- interstitial fluorine in an amorphous HfO2 stack between TiN(001) electrodes, within the electrode, d = 2.2 Å from interface 1, 8.6×10¹³ cm^-2: PBEsol (remark: one site in one model; the defect moves or rebonds away from this site; only metastable here; another form of the defect shifts it differently; only its sign was checked against measurements) ΔΦ_B,n (> 0 when the effective work function increases) 0.00 eV
- interstitial fluorine in a stack of a-HfO2 and a-SiO2 between (001)-oriented TiN electrodes, enriched by 1.7 O atoms per nm², 2.6 Å inside the electrode from interface 1 (with the amorphous HfO2), 8.6×10¹³ per cm²: HSE06 (remark: one site in one model; another form of the defect shifts it differently; only its sign was checked against measurements) ΔΦ_B,n (> 0 when the effective work function increases) 0.00 eV
- Ti on Ta's site in a stack of amorphous Ta2O5 between TiN(001) electrodes with 5.2 more O per nm², 2.6 Å from the electrode's outer plane at interface 1, at a site bonded to 1 N + 6 O, 8.6×10¹³ per cm²: PBEsol (remark: one site in one model; only its sign was checked against measurements) ΔΦ_B,n (> 0 when the effective work function increases) 0.14 eV